BEEF-vdW, on RPBE's structures gives the (001) surface of Pt14Te25 (Cm) (slab: large) (remark: relaxed again to a volume 8% larger than its try's) an E_ads of OH (BEEF-vdW) of -0.65 eV, an E_ads of OOH (BEEF-vdW) of 2.44 eV and a BEEF-vdW adsorption energy difference (OH minus OOH) of -3.09 eV.